{"formula": "gas-phase reaction HF + Si(OH)(OSiH3)3 → H2O + SiF(OSiH3)3", "case": "second reactant: a molecular model of a lone silanol; surface modeled: silica", "xc": "r2SCAN-D4//ωB97X-D3(BJ)", "remark": "not checked against measurements", "reaction enthalpy ΔHr (298 K) [kJ/mol]": -40.6}
{"formula": "NH adlayer on the Al/Co-terminated CoAl(110) surface", "case": "slab area 0.91 × 10⁻¹⁴ cm² per cell", "xc": "rev-vdW-DF2", "remark": "the program warned about an electronic state", "surface work function at 11.0 adsorbates/nm² [eV]": 3.17, "average Bader charge per adsorbate at a coverage of 11.0 nm⁻² [e]": -1.20}
{"formula": "gas-phase dissociation InMe2(NH2)⁺ → InMe(NH2)⁺ + CH3", "xc": "ωB97M-V//ωB97X-D3(BJ)", "remark": "not checked against measurements", "dissociation energy D_0 [eV]": 0.92}
{"formula": "Hf0.5Zr0.5O2 with the monoclinic P21/c structure, Mg acceptors on 3.12% of the cation sublattice, O-site vacancies (1.56%) providing charge compensation", "case": "coherent with the (001) plane of the polar phase at +1% biaxial strain, in its own most stable orientation, one SQS supercell (Zr16Hf15MgO63)", "xc": "r2SCAN+rVV10", "mean Z* of Mg [e]": 2.26, "mean Z* of Hf [e]": 5.14, "mean Z* of Zr [e]": 5.22, "mean Z* of O [e]": -2.58}
{"formula": "non-centrosymmetric orthorhombic ZrO2 (Pca2_1) with a cation-site Al fraction of 12.5%, a compensating O-site vacancy fraction of 3.12% and the dopants filling neighbouring cation sheets one at a time perpendicular to the a direction", "case": "fully relaxed Zr28Al4O62 supercell", "xc": "PBEsol", "remark": "not checked against measurements; the polar phase is strongly distorted", "bulk modulus (Voigt–Reuss–Hill average) [GPa]": 194, "arithmetic mean of the Voigt and Reuss shear moduli [GPa]": 74}
{"formula": "pristine NiSi(010) in the Pnma setting with b as the smallest lattice parameter", "case": "surface Ni atom (bonded to 4 Si, and to Se of the adsorbate; 0.2 Å above the adsorbate-free surface's top heavy atom) beside intact adsorbed H2Se, surface coverage 0.89 nm⁻²", "xc": "r2SCAN ΔSCF on r2SCAN+rVV10 geometries", "remark": "its lab check passed, but had no case like this; the thin slab distorts; the surface is metastable, as it has a lower form; its calibration, in a metal, may not carry over; at best metastable, as a reacted form is lower", "EB(Ni 2p3/2) (EF = 0, calibrated to one experimental line) [eV]": 853.04}
{"formula": "amorphous HfO2 with 6.7 OH per nm²", "case": "tetrakis(dimethylamido)hafnium adsorbed on a full inhibitor layer of aniline (bound by aniline + OH* → C6H6N* + H2O; 4.2 per nm²), less one molecule per cell,, 1.19 nm² cell", "xc": "transition-state theory on rev-vdW-DF2//r2SCAN+rVV10", "remark": "not checked against measurements; one patch of a glass that a learned potential made; with estimated vibrations", "Arrhenius Ea for molecular desorption at 250 °C [eV]": 0.63, "log10 of the molecular desorption rate constant in s⁻¹ at 150 °C": 11.6, "log10 of the molecular desorption rate constant in s⁻¹ at 250 °C": 13.0}
{"formula": "TiO2 (rutile)", "case": "(110) film at +3% biaxial strain, space group Ima2, the ideal rutile cell's axes a ≤ b", "xc": "PBEsol on r2SCAN+rVV10 geometries", "remark": "not checked against measurements", "a-axis Born effective charge averaged over the Ti atoms [e]": 5.84, "mean Ti BEC along b [e]": 5.84, "mean Z*cc(Ti) [e]": 7.18, "a-axis Born effective charge averaged over the O atoms [e]": -2.92, "mean O BEC along b [e]": -2.92, "mean Z*cc(O) [e]": -3.59}
{"formula": "N adatom on a bare Ta(110) slab", "case": "coverage of 0.81 nm⁻²", "xc": "r2SCAN+rVV10", "net Bader charge of the adsorbate [e]": -1.73, "work function change upon adsorption [eV]": -0.07, "size of the Hirshfeld-partitioned spin moment on the adsorbed species [Bohr magnetons]": 0.00}
{"formula": "a-Al2O3 with a surface OH coverage of 7.2 per nm²", "case": "reaction C6H5S* + H2 → PhSH + H* at a full inhibitor layer of benzenethiol (bound by PhSH + OH* → C6H5S* + H2O; 2.7 per nm²), 1.11 nm² of surface per supercell", "xc": "ωB97M-V//r2SCAN+rVV10", "remark": "r2SCAN+rVV10 missed its lab check on layers' densities and losses; a higher saddle may lie on the way; includes a surface proton's move; one patch of a glass that a learned potential made; other bonds change too; the reference surface relaxed to a lower form; the slab has a lower form", "activation energy from the adsorbed state [eV]": 1.48}
{"formula": "single Al atom on freestanding pristine hexagonal bilayer SiO2", "case": "adatom at its adsorption site, supercell with 84 sheet atoms", "xc": "r2SCAN+rVV10", "E_HOMO − E_vac (atom side) [eV]": -3.25, "LUMO energy relative to the vacuum level on the atom's side [eV]": -2.51}
{"formula": "α-MoTe2", "case": "zirconium substitutional on molybdenum (ZrMo), Δμi = 0 for all elements, relative to the elemental phases", "xc": "HSE06", "remark": "a hybrid suits this metal reservoir poorly; not checked against measurements", "defect formation energy E^f for a mid-gap Fermi level [eV]": -1.45, "most stable charge state with the Fermi level at midgap [e]": -1, "energy of formation for net charge 0 with the electron chemical potential at the VBM [eV]": -1.14, "energy of formation for net charge -1 with the electron chemical potential at the VBM [eV]": -0.84, "energy of formation for net charge -2 with the electron chemical potential at the VBM [eV]": -0.19}
{"formula": "H–Si(100)(2×1) with one Si–H bond per dimer atom", "case": "C atom (in C5H6F3O2; bonded to H and 2 C) of reacted trifluoroacetylacetone (enol) (turned into C5H6F3O2 (with H from the slab, on Si)), surface coverage 0.85 nm⁻²", "xc": "r2SCAN ΔSCF on r2SCAN+rVV10 geometries", "remark": "its lab check passed, but had no case like this; other products may be lower", "EB(C 1s) (adsorbate-free surface E_vac = 0, calibrated to one experimental line) [eV]": 288.89}
{"formula": "gas-phase reaction CoCl2 + H2 → CoHCl + HCl", "xc": "ωB97M-V//PBE0-D3(BJ)", "remark": "not checked against measurements; the saddle lies below the separated products; oxidative addition wasn't searched", "one-step barrier height in enthalpy at 298 K with respect to the free reactants [kJ/mol]": 131.1, "ΔG^‡ at 298 K, 1 bar for one step, referenced to isolated reactants [kJ/mol]": 157, "ΔG^‡ at 500 K, 1 bar for one step, referenced to isolated reactants [kJ/mol]": 175, "ΔG^‡ at 700 K, 1 bar for one step, referenced to isolated reactants [kJ/mol]": 194}
{"formula": "adsorbate-free Mo (110) facet", "case": "F atom (in F3Si; bonded to Si, and to Mo of the surface; one of 2 alike) of reacted SiF4 (split into F3Si (on Mo) and F (on Mo)), surface coverage 0.89 nm⁻²", "xc": "r2SCAN ΔSCF on r2SCAN+rVV10 geometries", "remark": "not checked against measurements; other products may be lower", "F 1s CLS vs. Si-bonded F in gas-phase SiF4 (WF of the adsorbate-free surface added) [eV]": -4.12, "initial-state component of the F 1s binding energy shift with respect to F bound to Si in gaseous SiF4, vacuum-referenced by adding the adsorbate-free surface's work function [eV]": -0.45, "final-state contribution to the F 1s core-level shift relative to F bonded to Si in gas-phase SiF4, with the work function of the adsorbate-free surface added [eV]": -3.67}
{"formula": "InBr3⁻/InBr3(thf) DEA channel (gas phase, intact THF as the neutral fragment)", "case": "thf: tetrahydrofuran", "xc": "ωB97M-V//ωB97X-D3(BJ)", "remark": "not checked against measurements", "thermochemical threshold at 0 K [eV]": -1.31}